First-principles data

We ran r²SCAN on Ag1 Au1 Pd1 in C2/m and found that its V_zz(Pd) is 0.99 ×10²¹ V/m², its η_Q(Pd) is 0.17, its abs(C_Q) for Pd is 15.8 MHz, its highest Pd NQR frequency is 4.72 MHz, its V_zz(Ag) is -3.16 ×10²¹ V/m² and its η_Q(Ag) is 0.16.
We ran r²SCAN+rVV10 on F2 La2 N1 in P3̄m1 and found that its T_lum (film thickness 10 nm) is 84 %, its width of the hyperbolic frequency range is 1.11 eV and its ⟨ε_2^inter⟩ (800–2500 nm) is 2.2.
We ran r²SCAN+rVV10 on Cl2 Ga1 in Pnna and found that its elastic modulus c11 is 33.4 GPa, its elastic modulus c12 is 13.1 GPa, its elastic modulus c13 is 10.5 GPa, its elastic modulus c22 is 25.1 GPa, its elastic modulus c23 is 8.3 GPa and its elastic modulus c33 is 29.7 GPa.
We ran r²SCAN+rVV10 on Ba2 In1 Mn1 S5 in Cmc2₁ and found that its electron effective mass is 2.40 m_0.
When K3 Li1 Mo2 O8 in P3̄m1 is calculated with r²SCAN, the effective mass of conduction electrons within the a–b plane is 6.0 m_0 and the conduction-band effective mass along c is 14 m_0.
We ran r²SCAN on Cr2 Na2 S6 U1 in C2/m and found that its magnetic moment per atom is 0.7 Bohr magnetons per atom.
When TaRu2 in Cmmm is calculated with r²SCAN, the first-neighbor distance r(Ta–Ru) is 2.66 Å.
When As1 Sr1 in Pbca is calculated with r²SCAN+rVV10, the minimum As–As interatomic distance is 2.50 Å and the first-neighbor distance r(Sr–As) is 3.10 Å.